Computed values

With r2SCAN, we obtain for CoNiGa₂ in P4/mmm, No. 123 (ordered P4/mmm structure with 11% unlike-atom pairs) a magnetic moment of 0.1 μB/atom.

With r2SCAN, we obtain for Co₇Au in Fm3̄m, No. 225 (at the lattice parameters of Co₇Cu) a magnetic moment of 1.6 μB/atom.

With HISS, we obtain for ErPS₄ in I4₁/amd, No. 141 a magnetic moment of 0.5 μB/atom.

With r2SCAN, we obtain for RuIrCo₆ in Pmm2, No. 25 a magnetic moment of 1.4 μB/atom.

Calculations on InCrFCl₂ in P4/mmm, No. 123 (120° spin-spiral state) with PBEsol yield a magnetic moment of 0.0 μB/atom.

With vdW-DF-C09, we obtain for InMnGaCl6 in P312 (spins alternating (0001) planes) a magnetic moment of 0.0 μB/atom.

Calculations on MgVO₃ in Cmcm, No. 63 (biaxial ε∥ = -3%, (010) plane) with DSH yield a magnetic moment of 0.2 μB/atom.

Calculations on Fe₆Al₂O in Fm3̄m, No. 225 (parallel magnetic moments) with PBEsol (remark: doubtful) yield a magnetic moment of 0.9 μB/atom.

Calculations on MnZnCr₃AlSe₈ in R3m, No. 160 with PBEsol yield a magnetic moment of 1.0 μB/atom.

With PBEsol, we obtain for Na₂MnSiSe₄ in P4̄, No. 81 (biaxial ε∥ = -0.5%, (100) plane) a magnetic moment of 0.0 μB/atom.

With SCAN, we obtain for Ru5CoNi2 in I4/mmm (at 16 GPa) a magnetic moment of 0.2 μB/atom.

With LDA+U, we obtain for H4MnO2Cl2 in C2/m (+1.5% uniaxial strain along [001]) (remark: not the ground state) a magnetic moment of 0.6 μB/atom.

Calculations on RuFe₂AlC in P4/mmm, No. 123 (parallel magnetic moments) with r2SCAN yield a magnetic moment of 0.8 μB/atom.

With rVV10, we obtain for Co₃FeSe₄S₄ in C2/m, No. 12 a magnetic moment of 0.1 μB/atom.

Calculations on MnCo₂Ni in I4̄m2, No. 119 with HSE12 yield a magnetic moment of 2.0 μB/atom.

With LDA, we obtain for InCr₄NiSe₈ in F4̄3m, No. 216 (ε_[001] = +2.25%, uniaxial) (remark: doubtful) a magnetic moment of 0.8 μB/atom.